Calculated properties

We ran r2SCAN on a (010) slab of Zn₂NiSc₃ [No. 65] (13.7 Å thin film) (remark: doubtful) and found that its DOS within ~0.2 eV of E_F is 0.704 states/eV per atom.
When a neutral Se-site vacancy (site 1 of 6) in ReW₃S₂Se₆ [No. 6] (supercell size: 24 atoms, reference: pure elements) is calculated with optB88-vdW (remark: doubtful: it includes the strain energy of another functional's geometry), the E_form is 2.67 eV.